Crystal & Space group & Case & Functional & Remark & Result \\
\hline
tantalum(III) nitride & P$\bar{6}$m2 & freestanding 0.76-nm-thick (10$\bar{1}$0)-oriented thin film, 6 atomic layers, unlike faces with the top one Ta-terminated & r2SCAN & - & density of states at the Fermi level 0.309 states/(eV atom) \\
tungsten silicide & I4/mmm & Si randomly substituted for W, 3.2 per 100 lattice sites, or 10% of the W sites & PBEsol & - & density of states at the Fermi level 0.22 states/(eV atom) \\
elemental tantalum & Im$\bar{3}$m & freestanding 0.7-nm-thick (110)-oriented thin film, 3 atomic layers, with 6.5 Cl atoms/nm² adsorbed in an ordered layer on the top face & PBEsol on rescaled r2SCAN geometries & - & density of states at the Fermi level (per atom of the conductor) 1.12 states/(eV atom) \\
a-W$_{65}$P$_{35}$ & - & melt-quenched & r2SCAN on PBEsol geometries & a learned potential made the glass & density of states at the Fermi level 0.51 states/(eV atom) \\
ruthenium monosilicide & Pm$\bar{3}$m & freestanding NW (wire axis ∥ [110], D = 0.78 nm), 16 atoms per repeat, as Ru8Si8 & PBEsol on rescaled r2SCAN geometries & - & density of states at the Fermi level 0.943 states/(eV atom) \\
ditungsten nitride & I4$_{1}$/amd & randomly located nitrogen vacancy defects (V_N), 3.1 per 100 lattice sites, or 9% of the N sites & PBEsol & - & density of states at the Fermi level 0.51 states/(eV atom) \\
a-Cu$_{80}$Al$_{20}$ & - & melt-quenched & r2SCAN on PBEsol geometries & one sample is partly crystalline; a learned potential made the glass & density of states at the Fermi level 0.30 states/(eV atom) \\
niobium disilicide & P6$_{2}$22 & freestanding 0.37-nm-thick (10$\bar{1}$0)-oriented thin film, 5 atomic layers, both faces Si-terminated and cut 0.66 Å above the next Si layer & PBEsol + non-self-consistent spin-orbit coupling on rescaled r2SCAN geometries & - & density of states at the Fermi level 0.450 states/(eV atom) \\
RhSi & P213 & free-standing 0.46 nm diameter [100] nanowire, 6 atoms per repeat, as Rh3Si3 & r2SCAN & partly reconstructed from the ideal cut & density of states at the Fermi level 0.493 states/(eV atom) \\
ruthenium monoaluminide & Pm$\bar{3}$m & freestanding 1.04-nm-thick (100)-oriented thin film, 7 atomic layers, both faces Al-terminated, with 5.6 F atoms/nm² adsorbed in an ordered layer on the top face & PBEsol on rescaled r2SCAN geometries & - & density of states at the Fermi level (per atom of the conductor) 0.667 states/(eV atom) \\
Al3Sc & Pm-3m & free-standing 1.31 nm diameter [111] nanowire, 56 atoms per repeat, as Al42Sc14 & RPBE on rescaled r2SCAN geometries & - & density of states at the Fermi level 0.397 states/(eV atom) \\
wolfram & Im$\bar{3}$m & freestanding 0.73-nm-thick (111)-oriented thin film, 8 atomic layers & RPBE on rescaled r2SCAN geometries & functionals differ widely on its moments & density of states at the Fermi level 1.25 states/(eV atom) \\